First-principles data

Compound & System & Method & Remark & Fermi level above the conduction band edge (undoped host with as many electrons in jellium) [eV] \\
\hline
InGaZnO4 (space group R3m) doped with 1.4×10²¹ cm⁻³ W on 11.1% of the Ga sites & Ga/Zn layer-ordered crystal, periodic neutral dopants on Cs sites, pristine r2SCAN cell, no SOC & LAK on r²SCAN geometries & not checked against measurements; another form is close in energy, and other methods may prefer it & 1.312 \\